[TM] Sc₂CSb in P6₃/mmc, hexagonal, on the lattice of Ti2CSb: near-Fermi-level density of states (DOS, window half-width ≈ 0.2 eV) = 0.232 states/eV per atom
[PBEsol+SOC] Rh4Ni in Immm: near-Fermi-level density of states (DOS, window half-width ≈ 0.2 eV) = 1.539 states/eV per atom
[r2SCAN+SOC] Al₃PtCu₂ in Cmmm, orthorhombic: near-Fermi-level density of states (DOS, window half-width ≈ 0.2 eV) = 0.252 states/eV per atom
[r2SCAN meta-GGA] Ni₂Mo₃ in C2/m, monoclinic: near-Fermi-level density of states (DOS, window half-width ≈ 0.2 eV) = 0.513 states/eV per atom, isotropic shear modulus μ (Hill approximation) = 104.3 GPa, E_Hill = 275.8 GPa, Poisson's ratio (Voigt–Reuss–Hill average) = 0.323, polycrystalline P-wave velocity = 6.310 km s⁻¹, transverse acoustic velocity vT in polycrystalline form = 3.230 km s⁻¹
[WC] ScTiMo4 in F-43m: near-Fermi-level density of states (DOS, window half-width ≈ 0.2 eV) = 0.794 states/eV per atom
[DFT-LDA] NiVSi in Imma, orthorhombic: near-Fermi-level density of states (DOS, window half-width ≈ 0.2 eV) = 0.813 states/eV per atom
[SCAN] Ga₂Ni₂ScLa in P3̄m1, trigonal, on the lattice of LaScNi2Sn2 (remark: doubtful: a control may not isolate what it is meant to, or may not be quite as described): near-Fermi-level density of states (DOS, window half-width ≈ 0.2 eV) = 0.637 states/eV per atom
[MS-PBEl] CoRhBaP₂ in I4̄m2, tetragonal: near-Fermi-level density of states (DOS, window half-width ≈ 0.2 eV) = 0.634 states/eV per atom
[DFT (PBEsol)] SnPd₂La₂ in Immm, orthorhombic: near-Fermi-level density of states (DOS, window half-width ≈ 0.2 eV) = 0.398 states/eV per atom, isotropic shear modulus μ (Hill approximation) = 29.06 GPa, E_Hill = 78.41 GPa, intraband plasma frequency ωp (isotropic average) = 2.610 eV, directionally averaged resistivity–mean free path product = 32.96 10⁻¹⁶ Ω m², Poisson's ratio (Voigt–Reuss–Hill average) = 0.349
[DFT (PBEsol)] Tl₂PBi in I4̄2d, tetragonal: near-Fermi-level density of states (DOS, window half-width ≈ 0.2 eV) = 0.141 states/eV per atom
[rev-vdW-DF2] Zn₂AgZr₃ in P4/mmm, tetragonal, -0.8% biaxial strain in the (001) plane: near-Fermi-level density of states (DOS, window half-width ≈ 0.2 eV) = 0.656 states/eV per atom
[r2SCAN meta-GGA] AlCu₅ in Cmmm, orthorhombic, on the lattice of Ni5Al: near-Fermi-level density of states (DOS, window half-width ≈ 0.2 eV) = 0.272 states/eV per atom